Computed values

4H-SiC, carbon divacancy (Vac_C–Vac_C), 4H polytype, charge +1, spin 1/2, on the hexagonal site of C and the quasi-cubic site of C, about Cs symmetry, nucleus: Si with 3 C at 1.87 to 1.91 Å and 1 Si at 2.62 Å, with the most spin, mean of 2 alike / PBEsol on HSE06 geometries (remark: the isotropic part lacks core polarization) / isotropic ²⁹Si hyperfine coupling a -196 MHz / axial ²⁹Si hyperfine coupling b (A∥ = a + 2b) -26.6 MHz